DFT results

tetragonal SnCuRh2 [P4/mmm] by PET-OMat-S (machine-learned potential) => elastic constant C44 98.16 GPa, ν (Hill average) 0.369, polycrystalline P-wave velocity 4.685 km/s, v_t (polycrystal) 2.137 km/s, elastic-constant Debye temperature T_D 290.4 K
tetragonal TlKS2 [I4/mcm] by GGA-PBEsol => ε_s 11.5
monoclinic GaNaAs [C2/m] by LDA (remark: without LO-TO splitting) => maximum zone-center phonon frequency (no LO-TO splitting) 269 cm-1
tetragonal AlSc2N3 [I4/mmm], biaxial ε_∥ = +2%, (001) plane by PBE0 => calculated bandgap 2.04 eV
ZrMoN [Pmn21], on the lattice of TiMoN by r²SCAN => mean nearest-neighbour (NN) spacing 2.067 Å, average distance from the Zr site to its 3 nearest neighbors 2.141 Å
hexagonal YKPo2 [P63/mmc] by PET-MAD-S 1.6 (machine-learned potential) => E_form -1.40 eV per atom
VCu3 [I4/mmm] by HSE03 => calculated bandgap 0.00 eV
tetragonal AuIr5 [P4/mmm] by HSE06 => incompressibility 323 GPa